chalcopyrite ZnSiP2 (space group I-42d) (-1% uniaxial strain along [110]) was studied in DFT-r2SCAN, where its energy relative to the unstrained cell equals 0.901 meV/atom and its uniaxial stress, positive in tension equals -1.536 GPa.